Calculated properties

RPBE on r²SCAN geometries predicts that Nb_Pd in a-Pd80Si20 (mean value over the sites sampled) (remark: the same calculation in r2SCAN missed its lab check; a learned potential made the glass; other atoms move most in some hops; some hops differ from the host atom's; some hops end in hardly any well; sites were chosen for an easy hop of the host's atom) has a difference in vacancy-mediated diffusion activation energy from Pd self-diffusion, taken as barrier difference less vacancy binding energy of 0.17 eV.